Computed values

LaBN2 (R-3m), -0.75% biaxial strain in the (10-10) plane
functional: M08-HX
calculated electronic band gap: 5.4 eV

Ba2HfZrO6 (Fm-3m)
functional: MS1
calculated electronic band gap: 3.8 eV

BaCaIr2Ge6 (Amm2), under 6 GPa
functional: HSE06
calculated electronic band gap: 0.0 eV

IrRu (R-3m)
functional: SCAN
calculated electronic band gap: 0.0 eV

Zn5S3Te2 (C2), -1.5% uniaxial strain along [010]
functional: HSE06
calculated electronic band gap: 2.5 eV

Al2SiGeTe6 (Cm)
functional: GW (G0W0@r²SCAN)
calculated electronic band gap: 1.9 eV

KHfTe2 (R3m)
functional: HSE06
calculated electronic band gap: 0.0 eV

ZrHf2SSe5 (P3m1)
functional: r²SCAN+rVV10
calculated electronic band gap: 0.7 eV

BaPtInSn2 (Imm2)
functional: LDA (VWN)
calculated electronic band gap: 0.0 eV

Cd2PbS2Te (Imm2)
functional: HSE06
calculated electronic band gap: 1.7 eV

KBC (P63/mmc)
functional: HSEsol
calculated electronic band gap: 1.0 eV

wurtzite MgSe (P63mc)
functional: TASK
calculated electronic band gap: 5.1 eV
measured: MgSe (zinc blende, F-43m): band gap 4.05 eV (300 K)